Compound  Space group  System  Functional  Cell volume per atom [Å³ per atom]
Ta6O  C2/m  +2.4% biaxial strain in the (001) plane  HSE12s+SOC  17